Crystal, Symmetry, Theory, Remark, Result
rhombohedral BeHg2Zn2Te5, #160, GGA-PBEsol, -, elastic constant C13 31.03 GPa; elastic constant C33 91.81 GPa; elastic constant C44 18.36 GPa; Poisson's ratio (Hill average) 0.315; longitudinal speed of sound in a polycrystal 3.324 km/s; transverse speed of sound in a polycrystal 1.727 km/s
tetragonal Fe6SbSi, #123, r²SCAN, doubtful: it relaxed to a cell whose proportions differ from the given one's by over 8%, elastic constant C13 134.4 GPa; elastic constant C33 112.6 GPa; elastic constant C44 108.9 GPa; largest spin moment on one atom 2.792 μB; Poisson's ratio (Hill average) 0.358; longitudinal speed of sound in a polycrystal 4.500 km/s